Hf-site Sn paired with Cu at an interstitial site in monoclinic HfO2 (charge +2, spin 1/2, about C1 symmetry, nucleus: O with 1 Cu at 1.93 Å, 2 Hf at 2.14 to 2.22 Å and 1 Sn at 2.15 Å, 1.93 Å from the atom with the most spin) was studied in HSE06, where its smallest-magnitude principal value of the ¹⁷O hyperfine tensor equals -24.6 MHz, its intermediate-magnitude principal value of the ¹⁷O hyperfine tensor equals -25.0 MHz, its principal component of A(¹⁷O) with the largest absolute value equals -71.5 MHz and its core-polarisation term of the isotropic ¹⁷O HFCC equals 12.2 MHz.